First-principles data

Within PBEsol on r2SCAN+rVV10 geometries, an unsupported 12-cation-layer (011) slab cleaved from ferroelectric o-HfO$_2$ (Pca21) (c as the polar axis, uptake of 3 H$_2$O per surface plus transfer of 1 H⁺ from the positive to the negative surface, cell area 37 Å²) (remark: not checked against measurements; the bare film is only metastable) is found to have a change in total energy per cell when the adsorbate-free film takes up H$_2$O (negative if stabilizing) of -10.027 eV.
a free-standing (110) film of 6 cation layers cut from tetragonal (P42/nmc) ZrO2 (indexed on a 3.6 × 3.6 × 5.2 Å cell, with 2 × (O replaced by NH) on each face per 26 Å² cell) was studied in r2SCAN+rVV10 (remark: not checked against measurements; the bare film is only metastable; it may have no barrier to the lower form; only metastable), where its substitution energy relative to the clean slab, per O replaced by NH, with NH$_3$ as reactant and H$_2$O as by-product (negative if exothermic) equals 0.911 eV.
an unsupported 6-cation-layer (101) slab cleaved from ferroelectric o-Hf$_{0.5}$Zr$_{0.5}$O$_2$ (Pca21) (1 O²⁻ per 74 Å² in excess on the positive surface with an equal deficit on the negative surface, 1×2 cell, Hf and Zr occupying alternate planes, polar along c) was studied in PBEsol on r2SCAN+rVV10 geometries (remark: not checked against measurements; the bare film is only metastable), where its energy of the modified slab minus that of the bare slab, per pair of charges added to the faces equals -1.121 eV.